Computed values

r2SCAN+rVV10 predicts that I₇Nb₃Te (P6₃mc, No. 186) has an average Bader volume of Nb of 15.8 Å3, an average Bader volume of Te of 34.6 Å3 and an average Bader volume of I of 39.0 Å3.
r2SCAN meta-GGA gives In₉Sn₂Sr₃ (Immm, No. 71) an interband ε_2 at 0.5 eV of 112, an interband ε_2 at 0.75 eV of 74, an interband ε_2 at 1 eV of 41, an interband ε_2 at 1.25 eV of 33, an interband ε_2 at 1.5 eV of 28 and an interband ε_2 at 2 eV of 24.
r2SCAN+U predicts that CoO₅Te₂ (Pbcn, No. 60) has a minimum Te–O interatomic distance of 1.86 Å and a minimum Co–O interatomic distance of 2.11 Å.
r2SCAN+rVV10 predicts that Ca2Bi4Sb (I4/mmm) has a N_3d(E_F) of Ca in states/(eV·Ca atom) of 0.24, a N_6s(E_F) of Bi in states/(eV·Bi atom) of 0.036, a N_6p(E_F) of Bi in states/(eV·Bi atom) of 0.50, a N_5s(E_F) of Sb in states/(eV·Sb atom) of 0.065 and a N_5p(E_F) of Sb in states/(eV·Sb atom) of 0.51.
r2SCAN shifted to the HSE06 gap predicts that Na₃ScSe₆Tm₂ (C2/m, No. 12) (remark: 4f levels left out) has a theoretical onset energy in excess of the band gap E_g of 0.77 eV, an absorption threshold for vertical transitions at α = 10 μm⁻¹ of 3.40 eV, an absorption coefficient at 589 nm from direct transitions of 0.00 per μm and a maximum theoretical PV efficiency for a 0.5-micrometer-thick absorber (direct absorption only) of 1.8 %.
r2SCAN meta-GGA predicts that Ge₄Rh₄Y₃ (Immm, No. 71) has an interband ε_2 at 0.5 eV of 73, an interband ε_2 at 0.75 eV of 46, an interband ε_2 at 1 eV of 40, an interband ε_2 at 1.25 eV of 32, an interband ε_2 at 1.5 eV of 21 and an interband ε_2 at 2 eV of 14.
r2SCAN meta-GGA gives C15 Mn₂Tb an average Bader volume of Tb of 19.2 Å3 and an average Bader volume of Mn of 20.6 Å3.
HSE06 hybrid DFT predicts that Bi₂Li₄O₅ (P1̄, No. 2) has a theoretical band gap E_g of 3.55 eV.
r2SCAN meta-GGA gives Ni₈PSi₂ (Immm, No. 71) a CIELAB lightness L* of 80, an a* value of 0.00, a b* of 9 and a chroma in the CIE L*a*b* colour space of 9.
r2SCAN meta-GGA gives CsHgPd₂ (R3̄m, No. 166) a V/N of 29.9 A^3/atom.
r2SCAN meta-GGA predicts that Ca4RhIr (C2/c) has a D(E_F) with spin-orbit interaction of 0.40 per eV per atom and a binding energy per atom relative to free atoms (SOC included) of 3.65 eV/atom.
r2SCAN meta-GGA predicts that ordered Zr₃In₀.₅Ga₀.₅ (Pm3̄, No. 200) has an interband ε_2 at 0.5 eV of 112, an interband ε_2 at 0.75 eV of 75, an interband ε_2 at 1 eV of 47, an interband ε_2 at 1.25 eV of 44, an interband ε_2 at 1.5 eV of 29 and an interband ε_2 at 2 eV of 22.